- ZnMnAs (P4/nmm): SevenNet-l3i5 (machine-learned potential) V/N 16.1 A^3/atom
- rhombohedral antimony triiodide (R-3): HSE06@PBE calculated E_g (direct) 2.641 eV [measured: band gap 2.3 eV]
- molybdenum ditelluride, freestanding sheet: HSE06 calculated E_g (direct) 1.685 eV
- La₃Ti₂N₃O₄ (Immm): PBE crystallographic density D_x 6.342 g cm⁻³, average nearest-neighbor distance 2.157 Å, unit cell dimension a 3.889 Å, unit cell dimension b 4.002 Å, cell length c 20.81 Å, mean bond length between the Ti site and its 6 nearest neighbours 2.031 Å
- Zn₂STe (R3m), +0.75% uniaxial strain along [0001]: PBEsol calculated E_g (direct) 0.269 eV
- LaOBiS₂, freestanding sheet, +1% biaxial strain in its plane: RPBE ionization energy 5.26 eV
- CrMnSi2 (Pmn21), on the lattice of TiMnSi2: PBEsol (remark: doubtful) density of states within about 0.2 eV of the Fermi energy 0.602 states/eV per atom, spin polarisation near the Fermi level -36.90 %
- SnMoS₂Se₂ (P3m1): rVV10 V/N 22.3 A^3/atom